Computed values

r2SCAN predicts that Bi3YO6 (I-42m) has a formation energy from the elements of -1.93 eV atom⁻¹.

r2SCAN gives Al2TaSc (102) (P4/mmm) a work function φ of 4.13 eV.

r2SCAN+rVV10 gives InTh2Te (Cmcm) a magnetic moment per atom of 0.00 μB/atom.

r2SCAN gives W7TaTiCsSi18N36 (P-6m2) an atomic volume of 13.3 Å³ per atom.